Computed values

Formula, Case, Functional, Remark, "EB(Hf 4f7/2) (adsorbate-free surface E_vac = 0, calibrated to one experimental line) [eV]"
(-111)-oriented monoclinic HfO2 after surface hydroxylation (2.3 × 10¹⁴ terminal and 2.3 × 10¹⁴ bridging OH groups/cm²), "surface Hf atom (bonded to 6 O, and to O of the adsorbate; 1.8 Å below the adsorbate-free surface's top heavy atom) beside intact adsorbed SiMe3(OH), 0.76 nm⁻² coverage", HSE06 ΔSCF on r2SCAN+rVV10 geometries, "its lab check passed, but had no case like this; its calibration, in a metal, may not carry over; less sure for a transition metal in a compound", 21.51